Nb2MoPd [P4/mmm]; AM05; DOS within ~0.2 eV of E_F: 0.938 states/eV per atom; mean magnitude of the group velocity on the Fermi surface: 3.806 10⁵ m/s